crystal, space group, theory, distance between the nearest copper and oxygen atoms [Å], distance between the nearest palladium and oxygen atoms [Å], distance between the nearest cesium and oxygen atoms [Å]
Cs2CuPdO4, Amm2, r2SCAN, 1.82, 1.97, 2.96